First-principles data

Compound & Symmetry & Theory & Result \\
\hline
ScTaO4 & Pbcn & r²SCAN & theoretical density 6.98 g/cc; E$_{compound}$ − E$_{competing}$ phases 84 meV per atom; atomization energy per atom 7.29 eV atom⁻¹ \\
TiWCu & P4/nmm, no. 129 & r²SCAN & theoretical density 11.23 g/cc; E$_{compound}$ − E$_{competing}$ phases -7 meV per atom; atomization energy per atom 5.64 eV atom⁻¹; density of states at the Fermi level 0.50 per eV per atom \\
AlGeO$_3$ & P-31m, no. 162 & r²SCAN & theoretical density 4.21 g/cc; E$_{compound}$ − E$_{competing}$ phases 19 meV per atom; atomization energy per atom 5.66 eV atom⁻¹ \\
Ho$_3$HfRh$_4$ & P4/mmm, no. 123 & r²SCAN & theoretical density 11.95 g/cc; E$_{compound}$ − E$_{competing}$ phases 7 meV per atom; density of states at the Fermi level 0.52 per eV per atom \\